Simulation summary

TaMo5N6 (C2/m), (001)-plane biaxial strain: +3%, cell clamped out of plane; DFT-LDA; mean distance to the closest neighbouring atom: 2.178 Å; distance from nitrogen to the closest atom in its first coordination shell: 2.166 Å; distance from N to its farthest first-shell neighbor: 2.234 Å
FeCoPtRh (Pmmm), in the unit cell of FeCoPtNi; DFT (PBEsol); mean distance to the closest neighbouring atom: 2.548 Å; ⟨dNN⟩ (Rh site, 12-fold coordination): 2.570 Å
InGaAsSb (Pmm2), (100)-plane biaxial strain: +2.4%, cell clamped out of plane; DFT (PBEsol); mean distance to the closest neighbouring atom: 2.623 Å; distance from indium to the closest atom in its first coordination shell: 2.698 Å; distance from In to its farthest first-shell neighbor: 2.813 Å
K2PtSeS (Pmmm), (001)-plane biaxial strain: -2.4%, cell clamped out of plane; DFT-LDA; mean distance to the closest neighbouring atom: 2.690 Å; distance from platinum to the closest atom in its first coordination shell: 2.344 Å; distance from Pt to its farthest first-shell neighbor: 2.423 Å